At the GGA-PBEsol level, AuCd-type NbPt shows a transverse speed of sound in a polycrystal of 2.840 km/s and an elastic Debye temperature of 375.6 K.